First-principles data

Ac2AgO5Ra (P4/mbm, tetragonal) | r²SCAN | formation enthalpy -2.6 eV per atom
MgSe4SiSr (Ama2, orthorhombic) | GGA-PBE | formation enthalpy -1.2 eV per atom
Au2BaGdGe2 (P-3m1, trigonal) | r²SCAN | formation enthalpy -0.8 eV per atom
B2FeRh2Y (P6/mmm, hexagonal) | r²SCAN | formation enthalpy -0.6 eV per atom
AlB2GaO6 (R32, rhombohedral) | HSE | formation enthalpy -2.5 eV per atom
LiTeTl (Pnma, orthorhombic) | r²SCAN+rVV10 | formation enthalpy -0.7 eV per atom
Cs3InBr6 (P21/c) | r²SCAN+rVV10 | formation enthalpy -1.7 eV per atom
cubic perovskite CsEuF3 | GGA-PBE | formation enthalpy -3.3 eV per atom